Simulation summary

formula; case; method; remark; result
hydroxylated wurtzite ZnO(0001), with 5.6 bridging OH per nm²; "surface Zn atom (bonded to 3 O, and to F of the adsorbate; 1.5 Å below the adsorbate-free surface's top heavy atom) beside the adsorbed product of the step O-H* + WF6 → O-WF5* + HF, coverage 0.92 per nm²"; r²SCAN on r²SCAN+rVV10 geometries; "the slab has an unscreened polarization field; the product may have lower forms"; "Zn Bader charge (ground state) 1.31 e; Bader charge of Zn with the core hole (hole charge included) 1.91 e"
bare amorphous InGaZnO4; "Zn atom (in C2H5Zn; bonded to C, and to 2 O of the surface) of reacted ZnEt2 (split into C2H5Zn (on O) and C2H5 (on In)), coverage 0.86 per nm²"; r²SCAN on r²SCAN+rVV10 geometries; "one small patch, and a learned potential made the glass; other products may be lower"; "Zn Bader charge (ground state) 0.99 e; Bader charge of Zn with the core hole (hole charge included) 1.55 e; adsorbate's uptake of Bader electrons in response to core ionisation (overstates the charge transfer) 0.20"